Calculated properties

Formula  Case  Theory  Remark  As 3d core-level shift (CLS) referenced to the ideal bulk crystal [eV]  Initial-state contribution to the As 3d core-level shift relative to the perfect crystal [eV]  Final-state contribution to the As 3d core-level shift relative to the perfect crystal [eV]
zinc blende gallium arsenide  H(i)-H(i) complex, charge 0, atom: As with 4 Ga at 2.45 to 2.48 Å, 2.8 Å from the defect  r2SCAN ΔSCF  such values missed their lab check; one k-point can split like atoms by about 0.3 eV  -0.04  -0.03  -0.01